## AuSn2 (I4/mmm), (001) facet, 6.5 Å slab
DFT-PBEsol results
D(E) averaged from about 0.2 eV below to about 0.2 eV above E_F: 0.505 states/eV per atom